Compound, System, Method, Remark, ν̃_harm [cm⁻¹]
α-cristobalite SiO2(101) slab bearing 4.9 single silanols (≡Si-OH) per square nanometer of surface, "band of the bend of OH bonded to Si (mixed with the rock of CH3 bonded to N; antisymmetric N-C stretch of CH3 bonded to N; the highest in wavenumber of 3 such; one mode per cell) at the reacting site after the step O-H* + HfCp(NMe2)3 → O-Hf(C5H5)(NMe2)2* + HNMe2, in-plane cell area of 1.6 nm²", rev-vdW-DF2, such values missed their lab check in r2SCAN+rVV10; the product may have lower forms, 1177